DFT results

- rhombohedral Co$_{3}$CuSi$_{4}$ (space group R3): r²SCAN magnetic moment 0.0 μB/atom
- Cs36TlBr39 (space group Pmm2): r2SCAN+rVV10 magnetic moment 0.0 μB/atom